Computed values

## Pt2CoSc3 (No. 123)
MACE-MPA-0 (machine-learned potential) results
volume: 17.0 Å³ per atom

## In2ZnNb3 (No. 123)
PBEsol results
shear modulus (Hill average): 59.70 GPa
Young's modulus (Hill average): 158.1 GPa
elastic constant C11: 284.2 GPa
elastic constant C12: 69.91 GPa
elastic constant C13: 105.7 GPa
elastic constant C33: 217.5 GPa

## Rh2NiCu2Al5 (Cm)
r2SCAN+rVV10 results
volume: 13.9 Å³ per atom

## Sc4SbS3 (No. 25)
LDA results
density of states within about 0.2 eV of the Fermi level: 0.534 states/eV per atom

## Rb4CdZnSn2 (C2/m)
r²SCAN results
transverse speed of sound in a polycrystal: 1.318 km/s
elastic Debye temperature: 127.5 K

## Pt5SnSb (P4/mmm), at 6 GPa
BLYP results
density of states within about 0.2 eV of the Fermi level: 0.416 states/eV per atom

## Al4CoPt5 (No. 123)
r²SCAN results
energy of formation: -0.84 eV per atom

## Sc2MnS (Cmcm)
PET-OMat-S (machine-learned potential) results
remark: doubtful: it relaxed to a cell whose proportions differ from the given one's by over 8%
shear modulus (Hill average): 45.59 GPa
Young's modulus (Hill average): 116.5 GPa
Poisson's ratio (Hill average): 0.278
longitudinal speed of sound in a polycrystal: 6.012 km/s
transverse speed of sound in a polycrystal: 3.333 km/s
elastic Debye temperature: 422.6 K

## MoTaSi (No. 189)
LAK results
remark: doubtful: it includes the strain energy of another functional's geometry
energy of formation: -0.54 eV per atom

## MgCaPH (No. 166), +2% (0001) biaxial strain
HLE17 results
hole mass (harmonic mean over directions): 0.678 m_e

## Sc2YLa3O6 (No. 12), under uniaxial strain of -1% in the [001] direction
r²SCAN results
longest distance from Y to its first shell of neighbours: 2.134 Å
mean transverse strain: 0.367 %

## Kr (P63/mmc), at 2 GPa
r2SCAN+D3(BJ) results
mean electron mass: 0.40 electron masses
experiment: Kr (solid, Fm-3m) at ambient pressure: electron mass = 0.5 m_e (from Wannier series of methyl iodide impurity, impurity absorption spectra)

## MoSrF6 (No. 225)
WC results
energy of formation: -3.09 eV per atom

## AgNi6Ir (No. 123)
SevenNet-0 (machine-learned potential) results
energy of formation: 0.12 eV per atom

## In4AuLiBa2 (No. 38)
PET-OMat-S (machine-learned potential) results
shear modulus (Hill average): 13.91 GPa
Young's modulus (Hill average): 36.53 GPa
Poisson's ratio (Hill average): 0.313
longitudinal speed of sound in a polycrystal: 2.803 km/s
transverse speed of sound in a polycrystal: 1.462 km/s
elastic Debye temperature: 156.9 K

## CaAuP (I-4m2)
PBEsol results
lowest optical phonon at the zone centre (negative if imaginary): 52.91 cm⁻¹

## Ru4Fe5Si3 (No. 44)
LDA results
net moment: 0.96 μB per atom

## RuCr3V2 (No. 166), lattice parameters set to Ta2Cr3Ru values
MS0 results
density of states within about 0.2 eV of the Fermi level: 1.028 states/eV per atom
spin polarisation near the Fermi level: 15.48 %
largest spin moment on one atom: 1.227 μB

## SnCdSTe (No. 8), at p = 4.5 GPa
PBEsol results
longest distance from S to its first shell of neighbours: 2.869 Å
change in volume: -6.507 %

## SnGeO3 (No. 162)
rev-vdW-DF2 results
energy of formation: -1.40 eV per atom

## ZnCu2Pb2O2S2 (No. 139)
PBEsol results
bulk modulus: 94 GPa

## Zn5Be2S5Se2 (No. 160)
PBEsol results
volume: 18.7 Å³ per atom

## AlY6N7 (No. 139)
r²SCAN results
theoretical smallest direct gap: 0.565 eV

## Ba3Sr5Mg (Imm2), +0.75% biaxial strain in the (010) plane
PET-OMat-S (machine-learned potential) results
volume: 53.3 Å³ per atom